First-principles data

According to PET-MAD-S 1.6 (machine-learned potential), Li2TaNbO6 (R3, No. 146) has a volume of 10.5 Å3/atom.